DFT results

- rock-salt NaCl, structure from r2SCAN relaxation: LC-ωPBE theoretical smallest direct gap 12.00 eV; vs observed: band gap = 8.5 eV (rock-salt, approximate)